DFT (PBEsol) predicts that tetragonal Sc2YN3 (scandium yttrium nitride) (space group I4/mmm, no. 139) has a minimum optical phonon frequency ω_min at the Γ point (imaginary modes negative) of 65.25 cm⁻¹.